DD-PBE0 on HSE06 geometries predicts that the (As<sub>Ge</sub>–As<sub>Ge</sub>) defect complex in rutile GeO<sub>2</sub> (charge +1, spin 1/2, about C2v symmetry, nucleus: Ge with 6 O at 1.86 to 1.91 Å, 3.44 Å from the atom with the most spin, mean of 2 alike) (remark: this charge is never the stable one; the isotropic part lacks core polarization) has an isotropic ⁷³Ge hyperfine coupling a of -17.1 MHz and an axial ⁷³Ge hyperfine coupling b (A∥ = a + 2b) of -0.31 MHz.
PBEsol on HSE06 geometries gives the (N<sub>Ge</sub>–Si<sub>Ge</sub>) defect complex in Ge-I (at the measured lattice, charge 0, spin 1/2, about Cs symmetry, nucleus: Ge with 4 Ge at 2.44 to 2.45 Å, 2.44 Å from the atom with the most spin) (remark: the isotropic part lacks core polarization) an isotropic ⁷³Ge hyperfine coupling a of -4.11 MHz and an axial ⁷³Ge hyperfine coupling b (A∥ = a + 2b) of -1.27 MHz.
PBEsol on HSE06 geometries predicts that the Fe<sub>Si</sub> defect in zincblende Si<sub>0.5</sub>Ge<sub>0.5</sub> (F-43m) (an ordered alloy, charge -2, spin 2, about Td symmetry, nucleus: Ge with 4 Si at 2.39 to 2.40 Å, 6.06 Å from the atom with the most spin, mean of 12 alike) (remark: a mean over unlike nuclei or directions; the isotropic part lacks core polarization) has an isotropic ⁷³Ge hyperfine coupling a of -2.47 MHz and an axial ⁷³Ge hyperfine coupling b (A∥ = a + 2b) of -0.22 MHz.